| Crystal | Symmetry | Case | Functional | Remark | Result |
|---|---|---|---|---|---|
| LaNiB3O7 | No. 67 | (221) face, terminated by 2 O over B | r2SCAN+U | - | filled surface states above valence top 0.31 eV; empty surface states below conduction bottom 0.60 eV; tensile surface stress averaged over directions 1.2 N/m |
| tetragonal spinel lithium zinc niobate | - | (001) face, terminated by a half layer of Zn over O | r²SCAN | - | filled surface states above valence top 0.36 eV; tensile surface stress averaged over directions 0.8 N/m |
| Li4TeO5 | No. 2 | (-121) face, terminated by 0.5 O (out of Li4TeO5) over Li4TeO4.5 (out of Li4TeO5) and Li4TeO5 | r²SCAN | - | filled surface states above valence top 1.15 eV; empty surface states below conduction bottom 0.24 eV; tensile surface stress averaged over directions 1.1 N/m |
| InNb3O9 | No. 4 | (001) face, terminated by 2 O over In, O and O | r²SCAN | - | filled surface states above valence top 0.38 eV; tensile surface stress averaged over directions -1.5 N/m |
| Rb3SmP2S8 | No. 4 | (10-2) face, terminated by Rb over 2 S, S (out of PS2), Rb, PS (out of PS2) and P | r2SCAN+rVV10 | 4f levels left out | filled surface states above valence top 0.16 eV; tensile surface stress averaged over directions 0.1 N/m |
| spinel CdSc2Se4 | - | (111) face, terminated by a half layer of Sc over Cd | r2SCAN+rVV10 | - | filled surface states above valence top 0.11 eV; tensile surface stress averaged over directions -0.1 N/m |
| C6H3Li2N3O7 | No. 4 | (101) face, terminated by O over Li and OH | r2SCAN+rVV10 | - | filled surface states above valence top 0.18 eV; tensile surface stress averaged over directions 0.0 N/m |
| MgGaO(BO3) | Pnma | (210) surface, ending in 4 O over B | r²SCAN | - | filled surface states above valence top 0.28 eV; empty surface states below conduction bottom 0.16 eV; tensile surface stress averaged over directions 1.9 N/m |
| rocksalt scandium(III) nitride | No. 225 | (110) face, terminated by ScN over ScN | r²SCAN | - | filled surface states above valence top 0.11 eV; tensile surface stress averaged over directions 0.5 N/m |
| yttrium cyanamide (Y2(CN2)3) | No. 12 | (010) face, terminated by Y2(CN2)3 over Y2(CN2)3 | r²SCAN | - | filled surface states above valence top 0.33 eV; empty surface states below conduction bottom 0.17 eV; tensile surface stress averaged over directions 0.0 N/m |
| Sc2Te5O13 | No. 2 | (021) face, terminated by 2 O over Sc2Te3O7 | r2SCAN+rVV10 | - | filled surface states above valence top 0.25 eV; tensile surface stress averaged over directions -0.6 N/m |
| TlCdBr3 | Pnma | (101) surface, ending in Tl over Br, Tl, Br, Br and Cd | r2SCAN+rVV10 | - | filled surface states above valence top 0.12 eV; empty surface states below conduction bottom 0.81 eV; tensile surface stress averaged over directions 0.1 N/m |